Computed values

| Compound | Symmetry | Case | Functional | Remark | Substitution energy E_sub [eV] |
|---|---|---|---|---|---|
| monoclinic Mg3Ag2Ga9 | C2/m | In incorporated on the Ag sublattice, on 1 of 4 sublattice sites | DFT-PBEsol | - | 0.8 |
| rhombohedral VNb2TaC4 | R-3m | B incorporated on the C sublattice (next to 3 Nb and 3 Ta), on 1 of 16 sublattice sites | DFT (r2SCAN) | - | 0.1 |
| wurtzite GaAs | P63mc | Ni substituting for Ga, 1 in 18 | DFT-PBEsol | doubtful | 1.4 |
| tetragonal AgCu4 | I4/mmm | Ni incorporated on the Cu sublattice (next to 12 Cu), on 1 of 20 sublattice sites | DFT-PBEsol | - | 0.0 |
| PdAgO3 | Cmmm | S substituting for O (3-fold site), 1 in 18 | hybrid DFT (HSE06) | - | 0.9 |
| InS | Pnnm | Ni substituting for S, 1 in 16 | r2SCAN+rVV10 | doubtful: it relaxed to a cell whose proportions differ from the given one's by over 8% | 3.1 |
| trigonal Sn2As2Te5 | P-3m1 | S incorporated on the Te sublattice (next to 3 As), on 1 of 20 sublattice sites | r2SCAN+rVV10 | - | -0.1 |
| chalcostibite CuSbS2 | - | Ag incorporated on the Sb sublattice, on 1 of 8 sublattice sites | DFT (r2SCAN) | - | 0.9 |